DFT results

With r²SCAN, we obtain for Co5Al3 in Cmmm a plasma frequency of 4.67 eV, a rms Fermi velocity of 6.79 ×10⁵ m/s, a resistivity times mean free path of 16.1 ×10⁻¹⁶ Ω m², a lowest plasma frequency of 4.34 eV, a highest plasma frequency of 4.97 eV and a resistivity times mean free path along best axis of 14.8 ×10⁻¹⁶ Ω m². Calculations on AgInPt₂ in Cmmm, orthorhombic with r²SCAN yield a plasma frequency of 6.20 eV, a rms Fermi velocity of 9.17 ×10⁵ m/s, a resistivity times mean free path of 12.5 ×10⁻¹⁶ Ω m², a lowest plasma frequency of 4.80 eV, a highest plasma frequency of 7.59 eV and a resistivity times mean free path along best axis of 8.75 ×10⁻¹⁶ Ω m². Calculations on PdTe₆V₂ in C2/m, monoclinic with r2SCAN+rVV10 yield a plasma frequency of 1.85 eV, a rms Fermi velocity of 3.54 ×10⁵ m/s, a resistivity times mean free path of 53.5 ×10⁻¹⁶ Ω m², a lowest plasma frequency of 1.05 eV, a highest plasma frequency of 2.69 eV and a resistivity times mean free path along best axis of 26.9 ×10⁻¹⁶ Ω m². Calculations on Ba₂In₃Mg in Fmmm, orthorhombic with r²SCAN yield a plasma frequency of 2.04 eV, a rms Fermi velocity of 3.89 ×10⁵ m/s, a resistivity times mean free path of 48.9 ×10⁻¹⁶ Ω m², a lowest plasma frequency of 1.79 eV, a highest plasma frequency of 2.27 eV and a resistivity times mean free path along best axis of 42.6 ×10⁻¹⁶ Ω m². Calculations on Al₄Au₂Y₃ in C2/m, monoclinic with r²SCAN yield a plasma frequency of 2.96 eV, a rms Fermi velocity of 4.27 ×10⁵ m/s, a resistivity times mean free path of 25.9 ×10⁻¹⁶ Ω m², a lowest plasma frequency of 2.37 eV, a highest plasma frequency of 3.71 eV and a resistivity times mean free path along best axis of 17.3 ×10⁻¹⁶ Ω m². Calculations on TiTaInC in P-3m1 with r²SCAN yield a plasma frequency of 2.87 eV, a rms Fermi velocity of 4.04 ×10⁵ m/s, a resistivity times mean free path of 25.5 ×10⁻¹⁶ Ω m², a lowest plasma frequency of 1.29 eV, a highest plasma frequency of 3.39 eV and a resistivity times mean free path along best axis of 18.2 ×10⁻¹⁶ Ω m². With r²SCAN, we obtain for ScOs2 in P63/mmc a plasma frequency of 4.05 eV, a rms Fermi velocity of 3.49 ×10⁵ m/s, a resistivity times mean free path of 11.0 ×10⁻¹⁶ Ω m², a lowest plasma frequency of 3.12 eV, a highest plasma frequency of 5.46 eV and a resistivity times mean free path along best axis of 6.22 ×10⁻¹⁶ Ω m². With r²SCAN, we obtain for Au₆CuZn in P4/mmm, tetragonal a plasma frequency of 7.36 eV, a rms Fermi velocity of 10.8 ×10⁵ m/s and a resistivity times mean free path of 10.1 ×10⁻¹⁶ Ω m². Calculations on Hf₄Ni₄Si₇ in I4/mmm, tetragonal with r²SCAN yield a plasma frequency of 2.42 eV, a rms Fermi velocity of 2.78 ×10⁵ m/s, a resistivity times mean free path of 25.4 ×10⁻¹⁶ Ω m², a lowest plasma frequency of 2.04 eV, a highest plasma frequency of 3.05 eV and a resistivity times mean free path along best axis of 17.1 ×10⁻¹⁶ Ω m². With r²SCAN, we obtain for Cu₄Zn₄Zr in I4/mmm, tetragonal a plasma frequency of 5.39 eV, a rms Fermi velocity of 6.57 ×10⁵ m/s, a resistivity times mean free path of 11.7 ×10⁻¹⁶ Ω m², a lowest plasma frequency of 4.22 eV, a highest plasma frequency of 7.19 eV and a resistivity times mean free path along best axis of 7.08 ×10⁻¹⁶ Ω m². With r²SCAN, we obtain for Ba3Sr3Ag2In in P-62m a plasma frequency of 1.71 eV, a rms Fermi velocity of 2.20 ×10⁵ m/s, a resistivity times mean free path of 40.1 ×10⁻¹⁶ Ω m², a lowest plasma frequency of 1.67 eV, a highest plasma frequency of 1.79 eV and a resistivity times mean free path along best axis of 37.2 ×10⁻¹⁶ Ω m². Calculations on Ta9Te8 in P1 with r²SCAN yield a plasma frequency of 1.26 eV, a rms Fermi velocity of 1.90 ×10⁵ m/s, a resistivity times mean free path of 62.7 ×10⁻¹⁶ Ω m², a lowest plasma frequency of 0.58 eV, a highest plasma frequency of 1.67 eV and a resistivity times mean free path along best axis of 38.9 ×10⁻¹⁶ Ω m². Calculations on AgMg₄Y in P6̄2m, hexagonal with r²SCAN yield a plasma frequency of 3.62 eV, a rms Fermi velocity of 4.28 ×10⁵ m/s, a resistivity times mean free path of 17.9 ×10⁻¹⁶ Ω m², a lowest plasma frequency of 2.98 eV, a highest plasma frequency of 4.64 eV and a resistivity times mean free path along best axis of 11.2 ×10⁻¹⁶ Ω m². Calculations on BaBi₂In₃ in C2/m, monoclinic with r2SCAN+rVV10 yield a plasma frequency of 3.17 eV, a rms Fermi velocity of 5.00 ×10⁵ m/s, a resistivity times mean free path of 27.3 ×10⁻¹⁶ Ω m², a lowest plasma frequency of 2.31 eV, a highest plasma frequency of 3.59 eV and a resistivity times mean free path along best axis of 22.3 ×10⁻¹⁶ Ω m². With r²SCAN, we obtain for Ni2Zn3Si in Fd-3m a plasma frequency of 4.85 eV, a rms Fermi velocity of 6.12 ×10⁵ m/s and a resistivity times mean free path of 13.2 ×10⁻¹⁶ Ω m². Calculations on Ba₂Cu in C2/m, monoclinic with r²SCAN yield a plasma frequency of 2.26 eV, a rms Fermi velocity of 3.05 ×10⁵ m/s, a resistivity times mean free path of 31.2 ×10⁻¹⁶ Ω m², a lowest plasma frequency of 2.07 eV, a highest plasma frequency of 2.51 eV and a resistivity times mean free path along best axis of 25.8 ×10⁻¹⁶ Ω m². With r²SCAN, we obtain for LaMgPt₄ in F4̄3m, cubic a plasma frequency of 4.41 eV, a rms Fermi velocity of 5.90 ×10⁵ m/s and a resistivity times mean free path of 15.4 ×10⁻¹⁶ Ω m². Calculations on AlAs₂Ni₉ in P4/mmm, tetragonal with r²SCAN yield a plasma frequency of 2.34 eV, a rms Fermi velocity of 2.38 ×10⁵ m/s, a resistivity times mean free path of 23.3 ×10⁻¹⁶ Ω m², a lowest plasma frequency of 1.89 eV, a highest plasma frequency of 2.53 eV and a resistivity times mean free path along best axis of 20.4 ×10⁻¹⁶ Ω m². With r²SCAN, we obtain for AlGd in Cmcm, orthorhombic a plasma frequency of 1.75 eV, a rms Fermi velocity of 2.80 ×10⁵ m/s, a resistivity times mean free path of 49.0 ×10⁻¹⁶ Ω m², a lowest plasma frequency of 1.15 eV, a highest plasma frequency of 2.15 eV and a resistivity times mean free path along best axis of 35.0 ×10⁻¹⁶ Ω m². Calculations on Ba₃Mg₇Zn₂ in R3̄m, rhombohedral with r²SCAN yield a plasma frequency of 2.99 eV, a rms Fermi velocity of 3.88 ×10⁵ m/s, a resistivity times mean free path of 23.1 ×10⁻¹⁶ Ω m², a lowest plasma frequency of 2.87 eV, a highest plasma frequency of 3.05 eV and a resistivity times mean free path along best axis of 21.7 ×10⁻¹⁶ Ω m². Calculations on Hf4MnCo3 in Pmmm with r²SCAN yield a plasma frequency of 3.68 eV, a rms Fermi velocity of 4.81 ×10⁵ m/s, a resistivity times mean free path of 18.7 ×10⁻¹⁶ Ω m², a lowest plasma frequency of 3.40 eV, a highest plasma frequency of 3.83 eV and a resistivity times mean free path along best axis of 17.0 ×10⁻¹⁶ Ω m². With r²SCAN, we obtain for L21 AlHfPd₂ a plasma frequency of 4.91 eV, a rms Fermi velocity of 5.27 ×10⁵ m/s and a resistivity times mean free path of 11.1 ×10⁻¹⁶ Ω m². Calculations on In₃Y₃Zn in C2/m, monoclinic with r²SCAN yield a plasma frequency of 2.45 eV, a rms Fermi velocity of 3.59 ×10⁵ m/s, a resistivity times mean free path of 31.3 ×10⁻¹⁶ Ω m², a lowest plasma frequency of 2.17 eV, a highest plasma frequency of 2.78 eV and a resistivity times mean free path along best axis of 25.7 ×10⁻¹⁶ Ω m². Calculations on BaInTe₂ in P2₁/c, monoclinic with r2SCAN+rVV10 yield a plasma frequency of 1.58 eV, a rms Fermi velocity of 5.44 ×10⁵ m/s, a resistivity times mean free path of 118 ×10⁻¹⁶ Ω m², a lowest plasma frequency of 0.33 eV, a highest plasma frequency of 2.66 eV and a resistivity times mean free path along best axis of 43.2 ×10⁻¹⁶ Ω m². With r²SCAN, we obtain for Y2ScPd3 in P-3m1 a plasma frequency of 5.52 eV, a rms Fermi velocity of 6.34 ×10⁵ m/s, a resistivity times mean free path of 10.6 ×10⁻¹⁶ Ω m², a lowest plasma frequency of 5.28 eV, a highest plasma frequency of 5.64 eV and a resistivity times mean free path along best axis of 10.1 ×10⁻¹⁶ Ω m². Calculations on Gd3PdAl3Ge2 in P-62m with r²SCAN yield a plasma frequency of 2.12 eV, a rms Fermi velocity of 3.25 ×10⁵ m/s, a resistivity times mean free path of 37.8 ×10⁻¹⁶ Ω m², a lowest plasma frequency of 2.10 eV, a highest plasma frequency of 2.17 eV and a resistivity times mean free path along best axis of 37.4 ×10⁻¹⁶ Ω m². With r²SCAN, we obtain for AgAuBaSn₂ in I4̄m2, tetragonal a plasma frequency of 5.08 eV, a rms Fermi velocity of 8.73 ×10⁵ m/s, a resistivity times mean free path of 17.0 ×10⁻¹⁶ Ω m², a lowest plasma frequency of 4.74 eV, a highest plasma frequency of 5.70 eV and a resistivity times mean free path along best axis of 14.9 ×10⁻¹⁶ Ω m². Calculations on C₂TiZr in R3̄m, rhombohedral with r²SCAN yield a plasma frequency of 3.62 eV, a rms Fermi velocity of 6.71 ×10⁵ m/s, a resistivity times mean free path of 26.3 ×10⁻¹⁶ Ω m², a lowest plasma frequency of 3.54 eV, a highest plasma frequency of 3.76 eV and a resistivity times mean free path along best axis of 23.6 ×10⁻¹⁶ Ω m². Calculations on Sc5TiRu6 in Cmmm with r²SCAN yield a plasma frequency of 6.44 eV, a rms Fermi velocity of 6.10 ×10⁵ m/s, a resistivity times mean free path of 7.86 ×10⁻¹⁶ Ω m², a lowest plasma frequency of 6.21 eV, a highest plasma frequency of 6.73 eV and a resistivity times mean free path along best axis of 7.28 ×10⁻¹⁶ Ω m². With r²SCAN, we obtain for Ba3PtAu in C2/m a plasma frequency of 2.68 eV, a rms Fermi velocity of 4.00 ×10⁵ m/s, a resistivity times mean free path of 29.5 ×10⁻¹⁶ Ω m², a lowest plasma frequency of 2.55 eV, a highest plasma frequency of 2.88 eV and a resistivity times mean free path along best axis of 25.5 ×10⁻¹⁶ Ω m². With r²SCAN, we obtain for AgAu₄BaSn₂ in R3̄m, rhombohedral a plasma frequency of 4.26 eV, a rms Fermi velocity of 8.28 ×10⁵ m/s, a resistivity times mean free path of 23.3 ×10⁻¹⁶ Ω m², a lowest plasma frequency of 1.27 eV, a highest plasma frequency of 5.14 eV and a resistivity times mean free path along best axis of 16.2 ×10⁻¹⁶ Ω m². With r²SCAN, we obtain for AuIrNSr₂ in P4/mmm, tetragonal a plasma frequency of 4.96 eV, a rms Fermi velocity of 7.55 ×10⁵ m/s, a resistivity times mean free path of 15.6 ×10⁻¹⁶ Ω m², a lowest plasma frequency of 3.50 eV, a highest plasma frequency of 7.03 eV and a resistivity times mean free path along best axis of 8.39 ×10⁻¹⁶ Ω m².